DFT results

Formula, Symmetry, Theory, Calculated energy band gap [eV]
B2BaGeO6, R-3, HSE06, 6.16
IrSbP, P21/c, HSE06, 1.47
CuZn2AlP8, P21/c, HSE06, 1.11
LaBiMnO6, P-31c, HSE06, 3.64
SrCa2Al2N4, C2, DD-r2SCANH with spin-orbit coupling, 4.16
Be2GaGe2N5, Cmc21, HSE06, 3.72
IKO16Sr7TeV4, P1, HSEsol, 2.84
Co3Cu2Hf3Sb3Sc2Sn2, Imm2, r2SCANh, 0.86